Computed values

When gaseous P(OH)3 (name: trihydroxyphosphine) is calculated with ωB97M-V//ωB97X-D3(BJ) (remark: not checked against measurements), the IE_v is 9.92 eV, the first adiabatic ionization energy is 8.90 eV, the EA (adiabatic, anion made up of loosely associated fragments) is 0.03 eV and the anion vertical detachment energy (anion consists of loosely bound fragments) is 0.97 eV.

When Cs2AgAuCl6 [Fm-3m] (r2SCAN structure) is calculated with r²SCAN (remark: without dispersion, so weakly bound layers or chains may lie too far apart), the ⟨vF⟩ is 6.11 ×10⁵ m/s.

When a supported Mo6 cluster on SiO2(101) in the α-cristobalite phase (NH2 density 4.9 nm⁻²) (lowest-energy isomer identified, without surface reaction) is calculated with r2SCAN+rVV10 (remark: this method missed its lab check; may include a change of the surface itself; rests on an intact structure that is metastable against reacting with the surface; the surface is metastable, as it has a lower form), the average adatom–adatom binding energy per atom of the cluster, isolated-adatom reference (positive = attractive) is 2.54 eV, the detachment energy of one atom to an isolated adatom is 3.80 eV, the E_f/atom, referenced to the bulk metal is 2.91 eV, the average energy per atom needed to remove all atoms of the cluster from the surface to vacuum as free atoms is 3.08 eV, the binding energy relative to separate adsorbed clusters of 4 and 2 atoms (positive if bound) is 4.27 eV and the binding energy relative to separate adsorbed clusters of 3 and 3 atoms (positive if bound) is 5.70 eV.

We ran transition-state theory on RPBE//r2SCAN+rVV10 on the etch step (*N)2(*NH)SiF + HF(g) + NH3(g) → (*N)2SiF2···*NH2 + NH3(g) (HF adding across the Si-N back bond (to *NH), with NH3 as the proton's relay) on β-phase Si3N4 (0001) surface functionalized with fluorine at 6.0 atoms/nm² and NH at 6.0 groups/nm² (1.50 nm² slab model) (remark: r2SCAN+rVV10 missed its lab check on barriers; the products lie above the transition state) and found that its log base 10 of the per-second reaction rate constant of the adsorbed species at 25 °C is -16.1, its log base 10 of the per-second reaction rate constant of the adsorbed species at 250 °C is -4.5 and its log base 10 of the per-second reaction rate constant of the adsorbed species at 600 °C is 1.7.